Simulation summary

r2SCAN meta-GGA gives the (10-1) surface of Sr2AuPb2 (space group C2/m) a surface energy of 0.6 J/m².

r2SCAN meta-GGA gives the (110) surface of V4Mn3Os (space group Pmmm) a surface energy of 2.6 J/m².